Calculated properties

Task: estimate the PBE result for Al5Ga3B2As10 (R3m) (remark: doubtful: the cell and its end members may not have kept one structure).
Answer: mixing energy relative to Ga4BAs5 and Al4BAs5 in the R3m structure 2.421 meV atom⁻¹